phonons alone in r²SCAN, at 300 K run on cubic IrScSb [F4̄3m] finished: mean free path of electrons at 300 K in r2SCAN = 4.5 nm
phonons alone in r²SCAN, at 300 K run on hexagonal AlTi₄PN₂ [P6̄m2] finished: mean free path of electrons at 300 K in r2SCAN = 9.7 nm
phonons alone in r²SCAN, at 300 K run on SmPt3B [P4mm] finished: mean free path of electrons at 300 K in r2SCAN = 33.4 nm
phonons alone in r²SCAN, at 300 K run on hexagonal BeHf₂SiTe [P6̄m2] finished: mean free path of electrons at 300 K in r2SCAN = 19.6 nm
phonons alone in r²SCAN, at 300 K run on orthorhombic BiAu₂Li [Cmcm] finished: mean free path of electrons at 300 K in r2SCAN = 6.1 nm
phonons alone in r²SCAN, at 300 K run on rhombohedral Sr₂As [R3̄m] finished: mean free path of electrons at 300 K in r2SCAN = 8.2 nm
phonons alone in r²SCAN, at 300 K run on rhombohedral PtLi₂H [R3̄m] finished: mean free path of electrons at 300 K in r2SCAN = 23.2 nm
phonons alone in r²SCAN, at 300 K run on tetragonal YLuS₂ [P4/mmm] finished: mean free path of electrons at 300 K in r2SCAN = 3.7 nm
phonons alone in r²SCAN, at 300 K run on cubic ordered Ta₀.₅Nb₀.₅Re [Fm3̄m] finished: mean free path of electrons at 300 K in r2SCAN = 44.3 nm
phonons alone in r²SCAN, at 300 K run on tetragonal AlRbSi [P4/nmm] finished: mean free path of electrons at 300 K in r2SCAN = 8.2 nm
phonons alone in r²SCAN, at 300 K run on tetragonal Zr₂SiAsSe₂ [P4̄m2] finished: mean free path of electrons at 300 K in r2SCAN = 6.0 nm
phonons alone in r²SCAN, at 300 K run on tetragonal RhCaGeH [P4/nmm] finished: mean free path of electrons at 300 K in r2SCAN = 13.6 nm